Computed values

MgCdZnSe3 (space group R3m, No. 160) by LMBJ => electron band mass 0.22 m_e
Ga2S2Te (space group Cc, No. 9) by DFT-LDA => electron band mass 0.23 m_e
Sc3HF2Br3I3 (space group Cm, No. 8) by vdW-DF2 (remark: doubtful) => electron band mass 1.38 m_e
NaLi2WO3F3 (space group R3, No. 146) by DFT (r2SCAN) => electron band mass 5.07 m_e